Calculated properties

r²SCAN run on Ti₅CSb₃ (P6₃/mcm, no. 193) (remark: metallic, and in good metals electrons carry most of the heat) finished: B/G = 1.83, vl = 5.46 km s⁻¹, vt = 3.07 km s⁻¹, Debye velocity = 3.42 km s⁻¹, Debye temperature (ΘD) = 397 K, minimum lattice thermal conductivity = 0.98 W m⁻¹ K⁻¹
r²SCAN run on La₂HfCo (Pnma, no. 62) finished: formation energy from the elements = 0.1 eV per atom
r2SCAN+rVV10 run on Li2NpBr6 (P-31m) finished: on-site magnetic moment m_Np = 2.96 μB
r2SCAN+U+rVV10 run on InCrF₃ (C2/m, no. 12) finished: electron mass parallel to the b-axis = 0.11 mₑ, electron mass in a direction 14° away from the perpendicular to the b–c plane = 2.6 mₑ, electron mass 14° off the c-axis = 4.4 mₑ
HSE06 run on LiNiAlF6 (P42nm) finished: theoretical smallest direct gap = 6.64 eV
r2SCAN+rVV10 run on In6IrSe2S (P1) finished: D(EF) = 0.25 per eV per atom
r²SCAN run on LaZnGa₂Al (I-4m2, no. 119) finished: unscreened free-carrier plasma energy ħω_p = 3.68 eV, minimum Drude plasma frequency over polarization directions = 3.54 eV, lowest plasmon frequency = 13.61 eV, opaque-surface solar absorptance α_sol = 40 %, visible light transmittance of a 10 nm film = 17 %, spectral width of the hyperbolic regime = 0.00 eV
r²SCAN run on Mg₄Ta₃NbN₈ (R-3m, no. 166) finished: magnitude of e²qQ/h at the Nb site = 21.2 MHz, highest-frequency Nb NQR line = 3.53 MHz
r2SCAN shifted to the HSE06 gap run on SnAs₂O₄ (P2₁/c, no. 14) finished: refractive index in the long-wavelength limit = 2.04, electronic dielectric constant = 4.18, optical constant n at 589 nm = 2.12, static electronic birefringence = 0.061, double refraction for 589 nm light = 0.075, Abbe's number = 19
r2SCAN+rVV10 run on Bi₂SbTe₃ (P-3m1, no. 164) finished: first-neighbor distance r(Sb–Te) = 3.02 Å, Bi–Bi nearest-neighbor distance = 3.03 Å, first-neighbor distance r(Bi–Te) = 3.06 Å
r²SCAN run on Sc6PdAg5 (Cmmm) finished: small-sphere absorption in water over the 400–700 nm range = 28 μm²/μm³, small-sphere absorption in water over the 700–1350 nm range = 9.8 μm²/μm³
r2SCAN+rVV10 run on C18H16Cl2N4Pd (P-1) finished: chlorine electric field gradient (Vzz) = 19.0 ×10²¹ V/m², (Vxx − Vyy)/Vzz at the Cl site = 0.16, magnitude of e²qQ/h at the Cl site = 37.6 MHz, highest-frequency Cl NQR line = 18.9 MHz